Calculated properties

4H-SiC (P63mc), P on Si's site next to a vacancy of Si, on the hexagonal site of Si and the quasi-cubic site of Si, net spin 3 μB at charge 0 and 2 μB at charge -1, in a metastable form at charge 0; r2SCAN + one-dimensional multiphonon theory with HSE06 coupling (remark: from an extrapolated curve; other routes probably dominate; such values missed their lab check badly, and real capture can be far faster); direct multiphonon capture cross-section at 300 K (electron capture at charge 0) 2.9e-20 cm²
diamond-cubic Ge (Fd-3m), defect pair of N on a lattice site and Sn on a lattice site (N_Ge–Sn_Ge), at the measured lattice, charge 0, C3v symmetry, local vibrational mode: the highest of 2; HSE; harmonic wavenumber (64-site cell, one k-point) 432 cm-1
the aqueous conversion of [Ce(C9H6NO)(H2O)6]²⁺ (square antiprismatic, doublet, ligand bound by 1 phenolic O and 1 ring N) to [Ce(C9H6NO)(H2O)7]²⁺ (dodecahedral, doublet, ligand bound by 1 phenolic O), balanced by liquid water; ligand, in any protonation state: 8-hydroxyquinolinate; ωB97M-V/SMD//B3LYP-D4 with no outer waters (remark: not checked against measurements); standard Gibbs energy change at 25 °C 20.0 kJ/mol
Ti on Mo's site in amorphous Mo2C, mean over sites; PBEsol on r2SCAN geometries (remark: not checked against measurements; a learned potential made the glass); substitution energy (against bulk Ti and bulk Mo) -1.04 eV
HF2⁻ attack on a Ge(SiH3)(OH)F-SiH3 cluster representing SiGe with Ge–Si bond rupture in aqueous medium, 3 further explicit waters, etchant at 1 mol/L, an alternative to the lowest path found, associative path; ωB97M-V/SMD//B3LYP-D4 (remark: this method missed its lab check; rough, as a constrained structure stands in for a saddle; ωB97M-V's barriers for Ge and SiGe are far above those from measured etch rates); Gibbs energy barrier at 25 °C (largest rise from the reactants or any minimum reached first) 143.7 kJ/mol
amorphous Ga2O3, O atom (bonded to 3 Ga; 3.60 Å from the defect) at interstitial H (charge -1; as a hydroxyl; nearest metals Ga at 2.4 Å, Ga at 2.6 Å, Ga at 3.0 Å, Ga at 3.4 Å and Ga at 3.4 Å); r²SCAN (remark: not checked against measurements; a learned potential made the glass; metals trap two of the electrons; includes a lasting rearrangement of the glass; without the cell's charged background, about 0.2 eV higher per unit of positive charge; with the core hole its sign may differ); initial-state O 1s binding-energy shift (relative to its element's mean in the defect-free film) 0.51 eV; initial-state O 1s binding-energy shift (relative to the same atom without the defect) 0.18 eV
reaction Si2H6* → 2 SiH3* on Ni/Si-terminated NiSi(111) precovered with 0.6 iPr-dad per nm², 1.54 nm² cell, iPr-dad: 1,4-diisopropyl-1,4-diazabutadiene; harmonic transition-state theory on r2SCAN+rVV10//rev-vdW-DF2 (remark: the same calculation in rev-vdW-DF2 missed its lab check on clean surfaces' barriers; an adsorbed state may be short-lived); log10 of the forward rate constant in s⁻¹ (200 °C) 7.9; log10 of the forward rate constant in s⁻¹ (300 °C) 8.7; log10 of the forward rate constant in s⁻¹ (400 °C) 9.3
TiN(111), with a full layer of NH in the places of the next N, surface N atom (bonded to H and 3 Ti, and to Hf of the adsorbate; donating an H bond to O; level with the adsorbate-free surface's top heavy atom; one of 3 alike) beside intact adsorbed Hf(OMe)4, coverage 1.08 per nm²; r2SCAN+rVV10 (remark: an idealized termination); bond length N-H 1.03 Å; shortest bond length N-Ti 2.02 Å; longest bond length N-Ti 2.10 Å; bond length N-Hf (to the adsorbate) 2.53 Å; hydrogen-bond length from H to its acceptor (donated to O) 1.91 Å
bare monoclinic HfO2(001), surface Hf atom (bonded to 4 O, and to 2 F of the adsorbate; 0.9 Å below the adsorbate-free surface's top heavy atom) beside reacted NF3 (split into N (on O) and 3 × F (on Hf)), coverage 0.95 per nm²; PBEsol ΔSCF on r2SCAN+rVV10 geometries (remark: its lab check passed, but had no case like this; the surface is metastable, as it has a lower form; other products may be lower; less sure for a transition metal in a compound); core-level Hf 4f7/2 binding-energy shift (relative to the substrate's own line) 0.31 eV
interstitial chlorine in a stack of amorphous HfO2 sandwiched between Ru(0001) electrodes, 1.8 Å from the electrode's outer plane at interface 1, 10.5×10¹³ per cm²; HSE (remark: one site in one model; run without spin; only its sign was checked against measurements); shift of the electron barrier (positive if the effective work function rises) 0.05 eV
Ir(acac)3(ads) → Ir(CH3C(O)CC(CH3)O)(acac)2(ads) + H(ads) on NH-precovered Ir(111) (3.7 NH/nm²), 1.61 nm² cell, acac: acetylacetonate; r2SCAN+rVV10//rev-vdW-DF2 (remark: the same calculation in rev-vdW-DF2 missed its lab check on clean surfaces' barriers; the layer has a lower arrangement that the search missed; the layer rearranges into a higher form than its reference, and a lower one may exist; the search may have missed a lower arrangement of the layer); activation barrier from the adsorbed reactant 0.65 eV
interstitial carbon near the interfaces of SiO2 with the two polar faces of 4H-SiC (model 3), 5.4 Å into the 4H-SiC from interface 2, the C face, (000-1), of 4H-SiC against SiO2, bonded to 1 C + 2 Si at charge +2, bonded to 4 Si at charge -2; r²SCAN (remark: one site in one model; the defect moves or rebonds away from this site; its depth differs with its charge; the same calculation in HSE06 missed its lab check); effective correlation energy U (charge -1) 0.24 eV
wurtzite Al0.75Sc0.25N with 8.33% of the anions replaced by As, stress-free, one quasi-random Al36Sc12N44As4 cell, lowest unconstrained path found for polarization reversal in 48 formula units; GGA-PBEsol (remark: not checked against measurements); switching barrier 71.1 meV per formula unit
diffusion of the pair of substitutional Cl and a vacancy on Al sites along the Σ3 (112)[1-10] symmetric tilt grain boundary in L12 Al3Sc; GGA-PBEsol (remark: not checked against measurements); migration barrier (along [1-10]) 1.62 eV; migration barrier (along [11-1]) 1.71 eV; migration barrier in the easiest direction minus the bulk's 0.11 eV; migration barrier in the easiest direction minus the bulk's, plus the segregation energy -1.41 eV
(31-44) twin interface in hcp Ti; r²SCAN (remark: this method missed its lab check); grain boundary energy 0.816 J/m²; excess volume per area 0.07 Å
clean (110) surface of tungsten, Sn atom (bonded to 4 W of the surface) of reacted SnCl4 (split into Sn (on W) and 4 × Cl (on W)), coverage 0.88 per nm²; RPBE ΔSCF on r2SCAN+rVV10 geometries (remark: not checked against measurements; other products may be lower); core-level Sn 3d5/2 binding-energy shift (relative to Sn bonded to 4 Cl in gaseous SnCl4, after adding the adsorbate-free surface's work function) -5.89 eV